First-principles data

According to DFT (PBEsol), a single Sb atom adsorbed at an A-type, square-microfaceted step of Rh(111) has a first-neighbour Rh distance at the step foot of 2.65 angstrom, a Bader net atomic charge at the bottom of the step of 0.44 e and a magnitude of the Hirshfeld spin moment at the step's foot of 0.00 Bohr magnetons.